Simulation summary

| compound | case | theory | remark | isotropic ⁵³Cr hyperfine coupling constant [MHz] | axial part (A∥ − A_iso)/2 of the ⁵³Cr hyperfine tensor [MHz] |
|---|---|---|---|---|---|
| rutile germanium oxide | chromium substituting for germanium, charge +1, spin 1/2, about D2h symmetry, nucleus: Cr with 6 O at 1.84 to 1.88 Å, part of the defect and with the most spin | DD-PBE0 on HSE06 geometries | transition-metal guests' couplings missed their lab check; the orbital term is left out, and may be large | 30.1 | 24.9 |